Formula	Space group	System	Method	Remark	Surface energy [J/m²]
CrB-type CaSi	Cmcm	(001) surface, 11.7 Å film	PET-MAD-S 1.6 (machine-learned potential)	-	0.9
Cd3SeTe2	I-4m2	(100) surface, 4.5 Å film	SevenNet-0 (machine-learned potential)	-	0.1
zinc-blende CdSe(110)	-	6.5 Å thick film	PET-MAD-S 1.6 (machine-learned potential)	-	0.4
wurtzite CdTe	P63mc	(10-10) surface, 4.0 Å film	GGA-PBE	-	0.2
Ge₃Si₂C(010)	Cm, #8	5.4 Å thick film	GGA-PBE	doubtful: it includes the strain energy of another functional's geometry	1.0
PdPtGeSi(100)	Pmn2₁, #31	5.4 Å thick film	PBE+SOC	doubtful: it includes the strain energy of another functional's geometry	1.2
HgSnCO	R3m	(11-20) surface, 14.5 Å film	r²SCAN	doubtful: it includes the strain energy of another functional's geometry	1.2
PdLi(112̄0)	P6̄m2, #187	5.5 Å thick film	GGA-PBE	doubtful: it includes the strain energy of another functional's geometry	1.1
PdAuSn8	C222	(010) surface, 5.8 Å film	PET-MAD-S 1.6 (machine-learned potential)	-	0.3
Ga₄CdAs₄S(112̄0)	R3m, #160	6.0 Å thick film	GGA-PBEsol	-	0.7
NbYO₄(001)	P2/c, #13	10.5 Å thick film	GGA-PBE	doubtful: it includes the strain energy of another functional's geometry	0.7
ordered Ge₀.₅SiSn₀.₅C(100)	Imm2, #44	9.3 Å thick film	GGA-PBEsol	-	1.7
Ta₂HfC₃(001)	I4/mmm, #139	13.5 Å thick film	GGA-PBEsol	-	1.9
ordered In₀.₅Ga₀.₅N(112̄0)	R3̄m, #166	7.8 Å thick film	optB88-vdW	doubtful: it includes the strain energy of another functional's geometry	1.6
ordered Zr₀.₅Ti₀.₅C(010)	Pmmn, #59	4.6 Å thick film	GGA-PBEsol	doubtful: it includes the strain energy of another functional's geometry	1.8
Cu2InAlO4	P-3m1	(11-20) surface, 4.6 Å film	GGA-PBEsol	-	1.0